| Formula | System | Method | Remark | Result |
|---|---|---|---|---|
| otherwise H-covered Ge(001)-2×1, with its top layer of Si | band of the bend of H bonded to two Si (mixed with the bend of SiH bonded to two Ge; the higher in wavenumber of 2 such; one mode per cell) at the reacting site after the step Cl* + H* → HCl(g) (with both atoms from the first of two neighbouring top atoms that aren't dimerised (SiH-Cl and SiH-H); each site atom also has an outer H), cell area 2.6 nm² | r2SCAN+rVV10 | the product may have lower forms | harmonic wavenumber 770 cm-1; harmonic wavenumber with D in place of H 567 cm-1 |
| RuAl (110) surface, bare before adsorption, with 1.0 × 10¹⁴ N atoms/cm² adsorbed | reaction NH3(g) → N(surface) + 3/2 H2(g), 1.00 nm² surface cell | RPBE//r2SCAN+rVV10 | r2SCAN+rVV10 missed its lab check; r2SCAN+rVV10's magnetism here may be an artefact | mean reaction energy (from zero up to this coverage) 0.39 eV |